Simulation summary

r2SCAN+rVV10 run on LiAgPb₂Br₆ (lithium silver lead bromide) (R3) finished: energy separation between the two highest valence bands = 0.00 eV
r²SCAN run on Fe₃Pd₁₂Ag intermetallic (P4/mmm) finished: minimum Fe–Pd interatomic distance = 2.67 Å, shortest Pd–Pd distance = 2.71 Å, minimum Pd–Ag interatomic distance = 2.75 Å
r2SCAN+rVV10 shifted to the HSE06 gap run on C27H41NO8S (P1) finished: index of refraction at 589 nm along a principal axis tilted 53° from a = 1.58, principal refractive index at 589 nm (axis inclined 35° to c) = 1.69, n (λ = 589 nm, E at 43° to b) = 1.76
r2SCAN+rVV10 run on BiCdO2Cl (P21/m) finished: stiffness coefficient c46 = -17.2 GPa
r²SCAN run on Ba3Pd2Zn3 (Cmcm) finished: main component Vzz of the EFG tensor at Pd = 5.65 ×10²¹ V/m², EFG asymmetry parameter η at the Pd site = 0.99, Pd quadrupolar coupling constant CQ (absolute value) = 90.1 MHz, highest-frequency Pd NQR line = 23.9 MHz
r²SCAN run on ScRh2Si3 (I4/mmm) finished: perceptual lightness L* = 72, redness (a*) = 5, b* = 0.00, CIE 1976 a,b chroma = 5
r2SCAN+rVV10 run on C20H22Cl2CuN2O2 (P-1) finished: magnetization = 0.026 T
r2SCAN+U run on Li4FeIrO6 (C2) finished: electron density-of-states effective mass = 9.9 m_0, effective density of states in the conduction band at 300 K = 7.9e+20 cm⁻³, energy offset of the next same-spin conduction band = 0.16 eV, hole mass = 5.3 m_0, effective hole mass for density of states calculations = 10 m_0, valence band effective density of states Nv at 300 K = 8.1e+20 cm⁻³